Cu substituting for Co at the coincidence interface of B20 CoSi(001) with Ta-terminated WC-type TaN(0001), most stable site, one solute atom per 1.54 nm², matched at 8:21 surface cells, rotated by 0°, TaN strained by -0.5% and -1.5% by DFT (r2SCAN) (remark: an idealized interface, with no sites tried inside the TaN; r2SCAN probably overstates its magnetism; the host has moments that may be an artifact; the interface was relaxed in a higher electronic state) => shortest Cu-Si distance from the solute 2.41 Å, shortest Cu-Co distance from the solute 2.52 Å, shortest Cu-Ta distance from the solute 2.96 Å, Bader charge of the Cu solute -0.05 e, Voronoi volume of the Cu solute 13.0 Å³